Simulation summary

With r2SCAN, we obtain for interstitial Ni in Ta3CAs (space group Cmcm) a binding energy (BE) of one additional Ni atom of -2.67 eV, a relaxation volume of one Ni interstitial of 20.4 Å3 and a change in total magnetization of the cell upon insertion of one Ni atom of 0.00 Bohr magnetons.